Within r2SCAN+rVV10, Bi4 La1 Ni2 O4 in I4/mmm, tetragonal (remark: the magnetic order is undecided) is found to have a net magnetic moment μ of 0.16 μB/atom. Within r2SCAN+rVV10, Ag in P-31m is found to have a net magnetic moment μ of 0.00 μB/atom. N1 V2 Zn1 in Cmcm, orthorhombic was studied in PBEsol, where its net magnetic moment μ equals 0.00 μB/atom. Within r2SCAN, NaSr2Ni4Al2Si2 in P4/mmm is found to have a net magnetic moment μ of 0.00 μB/atom. Within r2SCAN+rVV10, AgInTe2 in P-4m2 is found to have a net magnetic moment μ of 0.00 μB/atom. Ta2BSb in Cmcm was studied in r2SCAN, where its net magnetic moment μ equals 0.00 μB/atom. Within r2SCAN, C1 K2 N2 in C2/m, monoclinic is found to have a net magnetic moment μ of 0.00 μB/atom. O1 Ti3 in P6/mmm, hexagonal was studied in r2SCAN, where its net magnetic moment μ equals 0.00 μB/atom. Within HSE06, Gd3O(CO3)3(OH) in R3, rhombohedral (remark: the magnetic order is undecided) is found to have a net magnetic moment μ of 0.39 μB/atom. In1 La3 O6 in R3, rhombohedral was studied in r2SCAN, where its net magnetic moment μ equals 0.00 μB/atom. Within r2SCAN, In2 O2 Ti1 in C2/m, monoclinic (remark: the magnetic order is undecided) is found to have a net magnetic moment μ of 0.10 μB/atom. Within r2SCAN+rVV10, Cs1 Nb1 S4 Sc2 in P2/c, monoclinic is found to have a net magnetic moment μ of 0.00 μB/atom. LuRhO3 in Pnma was studied in r2SCAN, where its net magnetic moment μ equals 0.00 μB/atom. Ag8 Bi1 Cs20 Cu2 Ta9 Te40 in F222, orthorhombic was studied in r2SCAN+rVV10, where its net magnetic moment μ equals 0.00 μB/atom. Within HSE06, Lu2 O7 S2 Ti3 in P2_1/m, monoclinic is found to have a net magnetic moment μ of 0.00 μB/atom. Within r2SCAN+rVV10, B2 C1 Co2 La1 in I4/mmm, tetragonal is found to have a net magnetic moment μ of 0.00 μB/atom. B3 Hf2 Tl1 in P-6m2, hexagonal was studied in r2SCAN, where its net magnetic moment μ equals 0.00 μB/atom. Within r2SCAN, Ta4BSe8 in R3m (remark: the magnetic order is undecided) is found to have a net magnetic moment μ of 0.07 μB/atom. Within PBEsol, N18 Nb1 Ta1 V16 in P-6m2, hexagonal is found to have a net magnetic moment μ of 0.00 μB/atom. Fe2 Gd1 O6 Y1 in Pmc2_1, orthorhombic was studied in HSE06 (remark: the magnetic order is undecided), where its net magnetic moment μ equals 0.00 μB/atom. Within r2SCAN, KLi2Al3Si2O10 in C2 is found to have a net magnetic moment μ of 0.00 μB/atom. In1 Rh1 Tm4 in F-43m, cubic was studied in r2SCAN (remark: 4f moments left out), where its net magnetic moment μ equals 0.00 μB/atom. Within r2SCAN, ordered Sr0.5Ca0.5O2 in C2, monoclinic is found to have a net magnetic moment μ of 0.00 μB/atom. Within r2SCAN+rVV10, ThNi3 in Immm (remark: the magnetic order is undecided) is found to have a net magnetic moment μ of 0.08 μB/atom. F5 Ga2 H2 N1 in C2, monoclinic was studied in r2SCAN, where its net magnetic moment μ equals 0.00 μB/atom. Within r2SCAN+rVV10, In1 S4 Zn2 in R-3m, rhombohedral is found to have a net magnetic moment μ of 0.00 μB/atom. La2O2(O2) in P21/c was studied in r2SCAN, where its net magnetic moment μ equals 0.00 μB/atom. Within r2SCAN, Ca3 Cd8 in Immm, orthorhombic is found to have a net magnetic moment μ of 0.00 μB/atom. Al1 Be1 Cu1 O4 in Pnma, orthorhombic was studied in r2SCAN+U, where its net magnetic moment μ equals 0.00 μB/atom. Within r2SCAN, Cu1 Pt2 Sr3 in Pnma, orthorhombic is found to have a net magnetic moment μ of 0.00 μB/atom. Within r2SCAN+rVV10, Rb3Hf2I7 in C2/c is found to have a net magnetic moment μ of 0.00 μB/atom. Within r2SCAN+U, Mg11 Ni24 O36 Sr1 in Cmmm, orthorhombic is found to have a net magnetic moment μ of 0.00 μB/atom.